Simulation summary

CsTlTcFCl₅ in P4mm | HSE06 hybrid DFT (remark: doubtful: the cells may be in different spin or electronic states, so their differences needn't come from the stated change) | DOS within ~0.4 eV of EF: 0.347 states/eV per atom
Cr₂ZrTiN₄ in C2/m, ++− spin pattern | DFT-LDA | DOS within ~0.4 eV of EF: 0.635 states/eV per atom | spin polarization near the Fermi level: -0.87 % | maximum local spin moment: 1.663 Bohr magnetons